{"compound": "Sn7ZnS8", "space_group": "Cm", "method": "rev-vdW-DF2", "formation energy per atom [eV/atom]": -0.6}
{"compound": "Ta4CN", "space_group": "P312, trigonal", "method": "PET-OMat-S (machine-learned potential)", "formation energy per atom [eV/atom]": -0.8}